1. half-Heusler HfRhBi: DFT-r2SCAN conduction-band effective mass 0.23 m0
2. CaV4O8 (Cm): r2SCAN+U conduction-band effective mass 4.40 m0
3. lithium yttrium zirconium fluoride Li2YZrF8 (I-4): DFT-r2SCAN conduction-band effective mass 24.00 m0
4. Ag2Co2GeO6 (C2/m): r2SCAN+U conduction-band effective mass 0.42 m0